Relaxed structures from a DFT study of C on Ga's site at the Ga core of the Frank partial of vacancy type in GaAs (F-43m)

They can include metastable forms and reference structures, such as a clean host or a free molecule. Learned potentials proposed many of the starting structures, and made any amorphous part.

The defect in the dipole's cell (As308CGa307, charge +1), relaxed in r2SCAN:
616
Lattice="21.3215 -21.2769 -1.8854 20.0624 21.2769 1.9412 0 0 16.0337" pbc="T T T"
As 23.967 -11.875 0.049
Ga 26.285 -11.048 0.026
As 26.298 -8.585 0.033
Ga 28.545 -7.625 0.003
As 33.058 -7.51 0.019
Ga 7.86 -6.634 0.042
Ga 24.04 -4.54 0.044
As 7.909 -4.166 0.03
Ga 30.701 -3.861 0.049
Ga 10.276 -3.614 -0.033
Ga 3.341 -2.957 0.027
As 24.132 -2.106 0.043
Ga 26.391 -1.21 0.006
As 3.482 -0.474 0.042
As 19.094 -18.333 0.09
Ga 21.48 -17.578 0.093
As 21.577 -15.113 0.072
Ga 23.933 -14.341 0.059
Ga 16.948 -14.074 0.076
As 17.006 -11.613 0.07
Ga 19.352 -10.934 0.065
Ga 12.429 -10.385 0.077
As 19.39 -8.486 0.063
As 12.447 -7.932 0.089
Ga 21.712 -7.747 0.053
Ga 14.818 -7.38 0.058
Ga 35.257 -6.352 0.08
As 21.737 -5.302 0.055
As 28.63 -5.209 0.065
As 14.857 -4.95 0.06
Ga 17.205 -4.323 0.066
As 17.262 -1.905 0.088
Ga 29.612 -1.674 0.118
Ga 19.578 -1.171 0.067
Ga 12.706 -0.597 0.094
As 37.653 -0.332 0.066
Ga 35.311 0.607 0.136
Ga 37.56 -2.826 0.162
Ga 14.964 2.11 0.217
As 35.089 -3.828 0.34
As 12.608 1.734 0.874
Ga 9.46 7.527 1.782
As 7.345 6.163 1.937
As 14.089 7.639 1.921
As 9.514 9.985 1.871
As 16.308 11.002 1.941
Ga 11.664 11.257 1.912
Ga 27.442 -14.318 2.035
As 27.45 -11.819 2.04
Ga 29.663 -10.699 2.015
As 29.723 -8.238 2.032
Ga 25.16 -7.767 2.04
Ga 31.867 -6.983 2.041
As 25.191 -5.316 2.042
Ga 27.453 -4.395 2.026
As 32.206 -4.305 2.041
As 4.491 -3.835 2.032
C 34.061 -3.797 2.048
Ga 6.884 -3.168 2.034
As 27.749 -1.959 2.03
Ga 23.016 -1.242 2.048
As 7.163 -0.656 2.023
As 34.049 -0.283 2.037
Ga 4.801 0.311 2.021
Ga 31.992 1.079 2.029
As 23.003 1.183 2.044
Ga 25.308 1.96 2.032
As 4.957 2.811 2.01
Ga 7.365 3.589 2.018
As 32.152 3.558 2.02
Ga 34.544 4.082 2.023
As 25.308 4.367 2.022
As 18.542 4.521 2.042
Ga 27.652 4.939 2.019
Ga 20.829 5.303 2.025
As 34.652 6.562 2.012
As 27.725 7.372 2.004
As 20.845 7.742 1.991
Ga 30.101 7.885 2.007
Ga 23.159 8.482 1.996
Ga 16.337 8.561 1.958
As 30.122 10.34 1.998
As 23.183 10.926 1.981
Ga 25.524 11.61 1.988
Ga 18.611 11.856 1.962
As 25.556 14.057 1.977
As 18.629 14.312 1.951
Ga 20.97 15.101 1.966
As 21.029 17.56 1.956
As 22.666 -18.41 2.101
Ga 17.936 -17.46 2.092
As 25.103 -15.16 2.067
As 18.066 -14.986 2.079
Ga 20.425 -14.264 2.077
As 20.484 -11.802 2.067
As 13.547 -11.311 2.072
Ga 22.818 -11.04 2.056
Ga 15.902 -10.7 2.075
As 22.851 -8.582 2.054
As 15.928 -8.251 2.075
As 8.955 -7.556 2.055
Ga 18.277 -7.613 2.068
Ga 11.307 -6.953 2.064
As 18.312 -5.177 2.071
As 11.325 -4.47 2.07
Ga 20.629 -4.448 2.06
Ga 13.737 -4.111 2.066
As 20.71 -2.013 2.062
As 13.717 -1.717 2.074
Ga 16.096 -1.077 2.081
Ga 38.928 0.459 2.051
As 16.266 1.315 2.094
Ga 18.533 2.092 2.062
Ga 13.992 5.243 2.125
As 11.568 4.723 2.532
As 12.751 1.492 3.388
As 10.841 6.854 3.662
As 35.087 -3.831 3.759
Ga 29.612 -1.673 3.935
Ga 35.31 0.608 3.941
Ga 12.889 8.242 3.906
As 12.887 10.681 3.924
As 15.16 14.181 3.944
As 17.516 17.575 3.948
As 19.949 20.881 3.948
Ga 26.271 -11.048 4.048
As 26.289 -8.584 4.046
As 12.449 -7.922 4.046
Ga 28.52 -7.592 4.033
Ga 35.257 -6.354 4.03
As 28.618 -5.187 3.995
Ga 24.042 -4.543 4.046
Ga 30.699 -3.858 4.028
Ga 3.342 -2.96 4.031
Ga 37.56 -2.825 3.955
As 24.133 -2.109 4.049
As 3.486 -0.478 4
As 37.651 -0.33 4.035
Ga 1.146 0.395 3.994
As 30.563 0.535 3.997
As 26.419 1.162 4.043
Ga 15.048 2.105 4.03
As 8.548 2.603 4.045
As 35.621 3.115 4.037
Ga 3.735 3.64 3.996
As 28.741 4.131 4.043
As 21.92 4.455 4.037
Ga 31.123 4.519 4.042
Ga 24.226 5.197 4.042
Ga 17.435 5.338 4.046
As 31.208 6.971 4.022
Ga 33.574 7.509 4.021
As 24.272 7.627 4.001
As 17.438 7.771 3.987
Ga 26.611 8.285 3.988
Ga 19.734 8.581 3.998
As 26.639 10.718 3.987
As 19.744 11.03 3.975
Ga 29.013 11.263 4
Ga 15.139 11.713 3.952
Ga 22.072 11.795 3.983
As 22.112 14.251 3.973
Ga 24.467 14.97 3.983
Ga 17.466 15.102 3.957
Ga 19.88 18.408 3.958
As 19.093 -18.344 4.094
Ga 21.48 -17.586 4.105
As 21.573 -15.12 4.084
Ga 23.928 -14.347 4.075
Ga 16.942 -14.093 4.082
As 23.958 -11.879 4.063
As 17.003 -11.628 4.075
Ga 19.349 -10.942 4.072
Ga 12.435 -10.375 4.062
As 19.389 -8.491 4.069
Ga 21.712 -7.751 4.059
As 33.063 -7.526 4.057
Ga 14.816 -7.36 4.085
Ga 7.852 -6.631 4.06
As 21.738 -5.306 4.059
As 14.847 -4.924 4.095
Ga 17.201 -4.32 4.077
As 7.893 -4.159 4.064
As 17.262 -1.902 4.068
Ga 19.577 -1.164 4.057
Ga 26.393 -1.216 4.06
Ga 12.713 -0.792 4.135
Ga 8.24 0.103 4.147
As 19.574 1.265 4.092
Ga 21.872 2.021 4.05
As 15.172 4.499 4.088
Ga 10.265 -3.638 4.177
Ga 11.023 3.075 4.25
As 10.352 -1.22 4.816
Ga 28.637 1.835 4.793
Ga 9.549 7.281 5.79
As 9.579 9.83 5.838
Ga 34.004 -2.925 5.946
As 7.334 6.126 5.902
As 13.992 7.508 5.942
Ga 11.663 11.233 5.926
Ga 27.482 -14.328 6.049
As 27.478 -11.82 6.038
Ga 29.704 -10.697 5.963
As 29.765 -8.215 6.009
Ga 25.156 -7.764 6.05
As 25.208 -5.312 6.035
Ga 27.482 -4.389 6.008
As 4.454 -3.85 6.044
As 27.819 -1.96 6.004
As 34.137 -0.316 5.995
Ga 4.652 0.331 6.03
Ga 38.932 0.448 6.042
Ga 31.938 0.875 6.019
Ga 25.237 1.919 6.037
As 4.94 2.812 6
As 32.153 3.425 6.023
Ga 7.365 3.582 6.018
Ga 34.522 4.054 6.036
As 25.348 4.348 6.029
Ga 27.676 5.072 6.024
Ga 20.813 5.291 6.043
As 34.644 6.537 6.03
As 27.71 7.469 6.013
As 20.857 7.734 6
Ga 30.105 7.905 6.02
Ga 16.25 8.494 5.985
Ga 23.169 8.482 6.004
As 30.129 10.356 6.01
As 23.184 10.924 5.991
As 16.283 10.955 5.971
Ga 25.529 11.59 5.997
Ga 18.59 11.834 5.977
As 25.555 14.043 5.991
As 18.619 14.297 5.968
Ga 20.962 15.093 5.972
As 21.027 17.555 5.964
As 22.676 -18.41 6.113
Ga 17.923 -17.491 6.097
As 25.125 -15.157 6.076
As 18.052 -15.008 6.088
Ga 20.412 -14.276 6.085
As 20.475 -11.811 6.077
As 13.536 -11.298 6.08
Ga 22.809 -11.043 6.067
Ga 15.898 -10.718 6.08
As 22.848 -8.583 6.063
As 15.93 -8.274 6.077
As 8.968 -7.562 6.063
Ga 18.275 -7.621 6.075
Ga 11.355 -7.081 6.078
Ga 31.874 -6.824 6.053
As 18.308 -5.187 6.076
As 11.41 -4.655 6.086
Ga 20.624 -4.457 6.064
As 31.89 -4.298 6.076
Ga 13.75 -4.008 6.103
Ga 6.825 -3.168 6.066
As 20.685 -2.024 6.068
As 13.864 -1.564 6.144
Ga 22.998 -1.256 6.053
Ga 16.217 -1.035 6.09
As 6.914 -0.64 6.083
As 22.96 1.17 6.05
As 16.067 1.368 6.136
Ga 18.4 2.106 6.082
As 18.513 4.532 6.072
Ga 13.894 5.056 6.074
As 12.103 3.417 6.382
As 10.381 -1.184 7.343
Ga 28.63 1.843 7.265
As 10.7 6.834 7.846
Ga 12.82 8.171 7.937
As 12.868 10.642 7.94
As 15.123 14.235 7.949
As 17.406 17.607 7.9
Ga 19.819 18.405 7.938
As 19.967 20.879 7.949
Ga 26.28 -11.051 8.047
As 26.291 -8.592 8.049
Ga 28.535 -7.629 8.03
As 28.523 -5.218 8.037
Ga 24.049 -4.546 8.042
As 35.253 -3.722 7.997
Ga 10.273 -3.613 7.987
Ga 3.318 -2.957 8.04
As 24.148 -2.112 8.045
Ga 26.413 -1.222 8.027
Ga 8.324 0.197 7.965
Ga 1.139 0.394 8.032
As 30.547 0.51 8.031
Ga 35.347 0.506 8.044
As 26.422 1.157 8.027
As 8.575 2.808 8.047
As 35.603 3.045 8.031
Ga 3.755 3.643 8.005
As 28.741 4.135 8.011
As 21.928 4.45 8.042
Ga 31.129 4.493 8.013
Ga 24.232 5.193 8.017
As 31.211 6.952 8.018
Ga 33.569 7.514 8.027
As 24.269 7.624 8.015
As 17.447 7.771 7.987
Ga 26.608 8.281 8.034
Ga 19.741 8.581 7.994
As 26.634 10.714 8.014
As 19.743 11.029 7.984
Ga 29.006 11.26 8.012
Ga 15.099 11.742 7.952
Ga 22.068 11.793 7.991
As 22.099 14.248 7.983
Ga 24.45 14.959 7.988
Ga 17.439 15.135 7.95
As 19.09 -18.341 8.107
Ga 21.478 -17.583 8.11
As 21.573 -15.119 8.089
Ga 23.93 -14.344 8.076
Ga 16.942 -14.097 8.093
As 23.963 -11.88 8.067
As 17.001 -11.63 8.086
Ga 19.347 -10.944 8.081
Ga 12.428 -10.387 8.094
As 19.387 -8.493 8.078
As 12.447 -7.933 8.106
Ga 21.71 -7.752 8.068
As 33.068 -7.475 8.053
Ga 14.818 -7.381 8.076
Ga 7.857 -6.633 8.061
Ga 35.257 -6.25 8.061
As 21.742 -5.306 8.062
As 14.86 -4.951 8.078
Ga 17.21 -4.324 8.085
As 7.905 -4.165 8.052
Ga 30.552 -3.885 8.075
Ga 37.61 -2.847 8.058
As 17.267 -1.906 8.108
Ga 29.573 -1.687 8.055
Ga 19.584 -1.173 8.087
Ga 12.706 -0.597 8.112
As 3.476 -0.474 8.057
As 37.697 -0.353 8.061
As 19.583 1.258 8.056
Ga 21.879 2.016 8.057
As 15.114 4.514 8.117
Ga 17.39 5.341 8.082
Ga 14.964 2.11 8.236
Ga 10.724 4.323 8.164
As 12.608 1.734 8.89
Ga 9.464 7.544 9.803
As 14.089 7.645 9.942
As 9.527 10.005 9.894
Ga 11.674 11.31 9.932
Ga 29.678 -10.646 10.031
As 29.76 -8.181 10.048
Ga 27.417 -4.393 10.043
As 4.47 -3.832 10.049
As 27.758 -1.964 10.047
As 7.156 -0.655 10.04
Ga 4.794 0.31 10.038
Ga 31.879 1.005 10.046
Ga 25.316 1.948 10.049
As 4.955 2.811 10.027
As 32.154 3.487 10.037
Ga 7.364 3.593 10.035
Ga 34.539 4.033 10.04
As 25.311 4.357 10.039
Ga 27.653 4.935 10.036
Ga 20.829 5.304 10.044
As 7.349 6.17 9.955
As 34.648 6.524 10.029
As 27.725 7.369 10.021
As 20.844 7.744 10.012
Ga 30.103 7.875 10.024
Ga 23.158 8.484 10.014
Ga 16.331 8.581 9.979
As 30.122 10.333 10.015
As 23.18 10.928 10.001
As 16.295 11.027 9.968
Ga 25.521 11.611 10.006
Ga 18.6 11.873 9.977
As 25.552 14.058 9.997
As 18.611 14.331 9.965
Ga 20.956 15.109 9.979
As 20.995 17.568 9.961
As 22.664 -18.411 10.12
Ga 17.925 -17.492 10.115
As 25.107 -15.155 10.083
As 18.055 -15.01 10.098
Ga 20.415 -14.278 10.095
Ga 27.448 -14.304 10.051
As 20.476 -11.813 10.084
As 27.466 -11.801 10.056
As 13.547 -11.318 10.084
Ga 22.811 -11.047 10.073
Ga 15.901 -10.705 10.089
As 22.845 -8.588 10.07
As 15.93 -8.254 10.09
Ga 25.153 -7.774 10.056
As 8.955 -7.555 10.07
Ga 18.279 -7.615 10.084
Ga 11.306 -6.952 10.08
Ga 31.885 -6.806 10.057
As 25.165 -5.322 10.058
As 18.323 -5.179 10.088
As 11.326 -4.47 10.086
Ga 20.644 -4.453 10.076
As 31.905 -4.293 10.056
Ga 13.739 -4.111 10.083
Ga 6.87 -3.166 10.051
Ga 34.05 -2.92 10.062
As 20.726 -2.017 10.079
As 13.718 -1.717 10.091
Ga 23.039 -1.251 10.064
Ga 16.098 -1.076 10.098
As 34.063 -0.301 10.056
Ga 38.935 0.457 10.068
As 23.01 1.176 10.061
As 16.267 1.316 10.111
Ga 18.535 2.091 10.081
As 18.542 4.521 10.063
Ga 13.992 5.248 10.142
As 11.569 4.729 10.553
As 12.751 1.494 11.404
As 10.844 6.865 11.679
Ga 12.889 8.263 11.923
As 12.886 10.697 11.94
Ga 28.512 -7.595 12.038
Ga 30.551 -3.883 12.034
Ga 29.572 -1.686 12.032
As 3.481 -0.478 12.02
Ga 1.141 0.393 12.016
Ga 15.048 2.107 12.046
Ga 3.735 3.644 12.013
As 31.211 6.951 12.033
Ga 33.573 7.5 12.032
As 24.273 7.624 12.017
As 17.434 7.781 12.003
Ga 26.611 8.283 12.004
Ga 19.73 8.592 12.014
As 26.638 10.717 12.003
As 19.734 11.043 11.992
Ga 29.012 11.263 12.014
Ga 15.116 11.778 11.969
Ga 22.064 11.803 12
As 15.127 14.262 11.96
As 22.098 14.261 11.989
Ga 24.456 14.972 12
Ga 17.447 15.136 11.973
As 17.466 17.602 11.965
Ga 19.84 18.4 11.974
As 19.95 20.875 11.965
As 19.093 -18.344 12.125
Ga 21.479 -17.586 12.124
As 21.572 -15.12 12.102
Ga 23.927 -14.347 12.09
Ga 16.942 -14.093 12.098
As 23.956 -11.881 12.079
As 17.003 -11.628 12.091
Ga 26.268 -11.05 12.06
Ga 19.349 -10.941 12.089
Ga 12.436 -10.374 12.073
As 26.283 -8.589 12.063
As 19.39 -8.491 12.086
As 12.45 -7.921 12.06
Ga 21.713 -7.751 12.078
As 33.074 -7.487 12.054
Ga 14.818 -7.36 12.1
Ga 7.85 -6.63 12.074
Ga 35.259 -6.251 12.081
As 21.747 -5.306 12.085
As 28.51 -5.195 12.057
As 14.851 -4.924 12.109
Ga 24.054 -4.547 12.081
Ga 17.207 -4.321 12.091
As 7.891 -4.158 12.077
As 35.253 -3.723 12.134
Ga 3.319 -2.96 12.053
Ga 37.609 -2.845 12.093
As 24.15 -2.113 12.08
As 17.267 -1.903 12.082
Ga 19.584 -1.167 12.071
Ga 26.416 -1.227 12.073
As 37.696 -0.352 12.074
As 30.548 0.51 12.061
Ga 35.346 0.508 12.069
As 26.422 1.152 12.069
As 19.578 1.262 12.108
Ga 21.877 2.017 12.066
As 8.548 2.605 12.061
As 35.604 3.048 12.055
As 28.742 4.129 12.06
As 15.172 4.502 12.104
As 21.922 4.452 12.052
Ga 31.128 4.492 12.059
Ga 24.227 5.193 12.057
Ga 17.433 5.345 12.063
Ga 10.263 -3.637 12.191
Ga 12.713 -0.791 12.151
Ga 8.238 0.104 12.163
Ga 11.023 3.077 12.267
As 10.352 -1.22 12.83
Ga 28.63 1.842 12.823
Ga 9.551 7.302 13.802
As 9.592 9.854 13.847
As 7.338 6.134 13.916
Ga 11.674 11.288 13.938
Ga 29.705 -10.696 13.967
As 29.764 -8.214 14.017
Ga 31.874 -6.824 14.04
As 31.89 -4.298 14.033
Ga 4.653 0.333 14.047
As 4.941 2.814 14.015
Ga 7.366 3.587 14.033
Ga 34.522 4.054 14.048
As 25.349 4.347 14.044
Ga 27.676 5.072 14.042
As 34.644 6.537 14.038
As 13.991 7.514 13.954
As 27.711 7.469 14.028
As 20.856 7.736 14.012
Ga 30.105 7.905 14.027
Ga 16.243 8.513 13.998
Ga 23.168 8.484 14.018
As 30.13 10.356 14.02
As 23.182 10.926 14.003
As 16.27 10.981 13.977
Ga 25.527 11.591 14.011
Ga 18.579 11.85 13.995
As 25.552 14.044 14.004
As 18.601 14.315 13.987
Ga 20.948 15.101 13.993
As 20.992 17.563 13.995
As 22.68 -18.407 14.131
Ga 17.934 -17.459 14.119
As 25.126 -15.155 14.091
As 18.063 -14.984 14.107
Ga 20.42 -14.263 14.103
Ga 27.482 -14.327 14.062
As 20.481 -11.801 14.094
As 27.479 -11.819 14.051
As 13.537 -11.29 14.092
Ga 22.814 -11.037 14.083
Ga 15.9 -10.713 14.094
As 22.85 -8.579 14.082
As 15.931 -8.27 14.092
Ga 25.158 -7.762 14.07
As 8.969 -7.562 14.076
Ga 18.276 -7.618 14.091
Ga 11.356 -7.082 14.092
As 25.209 -5.31 14.09
As 18.31 -5.185 14.094
As 11.411 -4.655 14.098
Ga 20.626 -4.456 14.084
Ga 27.483 -4.388 14.101
Ga 13.751 -4.007 14.116
As 4.455 -3.85 14.056
Ga 6.825 -3.168 14.079
As 20.686 -2.023 14.085
As 27.82 -1.96 14.103
Ga 22.999 -1.256 14.074
Ga 16.217 -1.034 14.102
As 6.914 -0.64 14.1
As 34.136 -0.315 14.117
Ga 38.932 0.448 14.092
Ga 31.937 0.875 14.076
As 22.961 1.17 14.069
Ga 25.238 1.919 14.058
Ga 18.4 2.106 14.095
As 32.153 3.425 14.052
As 18.514 4.532 14.083
Ga 13.895 5.061 14.091
Ga 20.813 5.293 14.056
Ga 34.004 -2.924 14.176
As 13.864 -1.564 14.158
As 16.067 1.368 14.151
As 12.106 3.417 14.397
Ga 28.638 1.837 15.296
As 10.382 -1.185 15.357
As 10.699 6.834 15.857
As 12.868 10.642 15.946
Ga 8.327 0.197 15.979
As 35.62 3.111 16.049
Ga 3.758 3.645 16.021
As 28.741 4.137 16.028
Ga 31.124 4.521 16.029
Ga 24.231 5.196 16.031
As 31.208 6.973 16.029
Ga 33.57 7.524 16.038
As 24.269 7.626 16.028
As 17.447 7.771 15.992
Ga 12.819 8.172 15.953
Ga 26.609 8.282 16.048
Ga 19.741 8.581 16.007
As 26.635 10.715 16.027
As 19.743 11.029 15.994
Ga 29.007 11.26 16.025
Ga 15.099 11.743 15.979
Ga 22.069 11.793 16.005
As 15.123 14.235 15.97
As 22.099 14.248 15.995
Ga 24.45 14.959 16.003
Ga 17.44 15.135 15.993
As 17.405 17.607 16.028
Ga 19.818 18.405 16.009
As 19.967 20.88 15.98
Ga 1.145 0.397 16.053
As 30.562 0.536 16.096
As 26.421 1.166 16.053
As 19.58 1.259 16.07
Ga 21.876 2.019 16.072
As 8.575 2.809 16.061
As 15.115 4.514 16.132
As 21.928 4.453 16.056
Ga 17.391 5.341 16.092
Ga 10.723 4.324 16.175
